formula, system, functional, remark, result
bare Cu(111), "F atom (bonded to 3 Cu of the surface) of adsorbed atomic F, coverage 1.14 per nm²", r2SCAN ΔSCF on r2SCAN+rVV10 geometries, "its lab check passed, but had no case like this", fluorine 1s electron binding energy below the Fermi level after calibration against a single experimental peak 683.06 eV
"(2×1)-reconstructed Si(100) surface with one Si–OH and one Si–H per dimer, all Si–OH on the same side of the row", "F atom (bonded to B; one of 3 alike) of intact adsorbed BF3, areal coverage of 0.85 per square nanometer", r2SCAN ΔSCF on r2SCAN+rVV10 geometries, "its lab check passed, but had no case like this", F 1s core-electron binding energy (CEBE) from the adsorbate-free substrate's vacuum level on a scale anchored to one measured line 690.47 eV
a-HfO2 functionalized with OH at 6.7 groups/nm², "F atom (bonded to Si, and to Hf of the surface) of intact adsorbed SiF4, areal coverage of 0.84 per square nanometer", PBEsol ΔSCF on r2SCAN+rVV10 geometries, "its lab check passed, but had no case like this; one small patch, and a learned potential made the glass", F 1s core-electron binding energy (CEBE) from the adsorbate-free substrate's vacuum level on a scale anchored to one measured line 690.14 eV
AlN(10-10) (clean surface), "F atom (bonded to Al of the surface; F-surface Al 1.68 Å) of reacted SF6 (split into F3S (on N) and 3 × F (on Al)), areal coverage of 1.08 per square nanometer", HSE06 ΔSCF on r2SCAN+rVV10 geometries, "its lab check passed, but had no case like this; other products may be lower", F 1s core-electron binding energy (CEBE) from the adsorbate-free substrate's vacuum level on a scale anchored to one measured line 688.55 eV
β-Si3N4(0001) with 6.0 F and 6.0 NH per nm², "surface F atom (bonded to Si, and to Al of the adsorbate; 0.1 Å below the adsorbate-free surface's top heavy atom) beside reacted AlMe2(OiPr) (split into C4H10AlFO (with F from the slab, on F) and CH3 (on Si)), areal coverage of 0.67 per square nanometer", PBEsol ΔSCF on r2SCAN+rVV10 geometries, "its lab check passed, but had no case like this; other products may be lower", F 1s core-electron binding energy (CEBE) from the adsorbate-free substrate's vacuum level on a scale anchored to one measured line 693.04 eV
"dehydrated a-SiO2 surface carrying free OH groups (1.4 per nm²) alongside strained, exposed Si atoms", "F atom (bonded to Si of the surface) of reacted WF6 (split into F5W (on O) and F (on Si)), areal coverage of 0.69 per square nanometer", PBEsol ΔSCF on r2SCAN+rVV10 geometries, "its lab check passed, but had no case like this; one small patch, and a learned potential made the glass; the surface is metastable, as it has a lower form; other products may be lower", F 1s core-electron binding energy (CEBE) from the adsorbate-free substrate's vacuum level on a scale anchored to one measured line 692.59 eV
amorphous HfO2 between TiN(001) electrodes with 5.2 more O per nm², added F atom (bonded to 4 Ti at 2.23 to 2.31 Å; in the electrode's outer plane) at F on N's site (in the electrode's outer plane) in a stack, LAK ΔSCF on r2SCAN geometries, "atoms' shifts narrowly missed their lab check; one small model of the interface; the stack has a lower, rebuilt form; includes a wider rearrangement of the stack; atoms move off their sites; the oxide's binding energies are probably too high", "F 1s CEBE (zero at EF, scale calibrated to one measured line) 685.69 eV"
bare Ru(0001), "F atom (in F3S; bonded to S; F-S 1.63 Å; one of 2 alike) of reacted SF4 (split into F3S (on Ru) and F (on Ru)), coverage 0.99 per nm²", r2SCAN ΔSCF on r2SCAN+rVV10 geometries, "its lab check passed, but had no case like this; other products may be lower", fluorine 1s electron binding energy below the Fermi level after calibration against a single experimental peak 684.73 eV